When VIrGe (space group P-6m2) is calculated with r2SCAN meta-GGA, the reflectance (λ = 450 nm) is 57 %, the reflectance (λ = 550 nm) is 49 %, the reflectance (λ = 633 nm) is 53 % and the reflectance (λ = 650 nm) is 53 %. When BaSr4Al5Sn (space group P-6m2) is calculated with r2SCAN meta-GGA, the plasma frequency ω_p is 2.54 eV, the root-mean-square Fermi velocity is 4.43 ×10⁵ m/s, the ρ_0λ product is 35.8 ×10⁻¹⁶ Ω m², the lowest free-carrier plasma energy is 2.44 eV, the ħω_p (max) is 2.72 eV and the ρλ product along the best axis is 34.3 ×10⁻¹⁶ Ω m². We ran HSE06 hybrid DFT on Cu2MoTe4 (space group I-42m) and found that its calculated band-gap energy is 0.80 eV. We ran r2SCAN meta-GGA on BaAgGaGe2 (space group I-4m2) and found that its Ba-5d N(E_F) per eV per Ba atom is 0.15, its Ag-4d N(E_F) per eV per Ag atom is 0.044, its Ga-4s N(E_F) per eV per Ga atom is 0.084, its Ga-4p N(E_F) per eV per Ga atom is 0.11, its Ge-4s N(E_F) per eV per Ge atom is 0.024 and its Ge-4p N(E_F) per eV per Ge atom is 0.22. We ran r2SCAN meta-GGA on ScCuIn2 (space group Cmcm) and found that its product of resistivity and electron mean free path along the least favourable axis is 23.9 ×10⁻¹⁶ Ω m². We ran r2SCAN meta-GGA on Zr3Ti2Zn3 (space group Immm) and found that its spontaneous magnetization is 0.11 T and its spin polarization ratio at the Fermi level is 20 %. When Rb2AlPu3O12 (space group R-3m) is calculated with r2SCAN meta-GGA, the conduction-band effective mass is 5.90 m_e. When Tl2V3Br8 (space group C2/m) is calculated with r2SCAN+U+rVV10, the cell volume per atom is 30.6 A^3/atom.